Simulation summary

rev-vdW-DF2 predicts that Ru(dmpd)2 adsorbed on Ru(10-15) (dmpd: 2,4-dimethylpentadienyl) (remark: this method missed its lab check on binding energies; some starts fell apart, so it may be short-lived) has a harmonic free energy of adsorption at 10 Pa (200 °C) of -3.49 eV, a harmonic free energy of adsorption at 10 Pa (300 °C) of -3.20 eV and a harmonic free energy of adsorption at 10 Pa (400 °C) of -2.91 eV.